| Compound | Symmetry | System | Method | Result |
|---|---|---|---|---|
| WZ indium(III) phosphide | - | biaxial ε∥ = -1.6%, (10-10) plane | GFN1-xTB (tight binding) | energy relative to the unstrained cell 4.969 meV/atom; mean in-plane stress, positive in tension -1.868 GPa |
| OSc2Y2 | P4/mmm | - | PBEsol | lowest optical phonon at the zone centre (negative if imaginary) 128.1 cm⁻¹ |
| CoGe2Ni7Si2 | Pm | 10 GPa | r2SCAN | lattice constant a 4.929 Å; lattice constant b 3.670 Å; lattice constant c 7.024 Å; density 8.772 g/cm³; mean distance to the nearest neighbour 2.294 Å; shortest distance from Ge to its first shell of neighbours 2.307 Å |
| Al6As3GaP4 | R3m | biaxial ε∥ = -1.6%, (0001) plane | PET-MAD-S 1.6 (machine-learned potential) | volume 21.0 Å³/atom |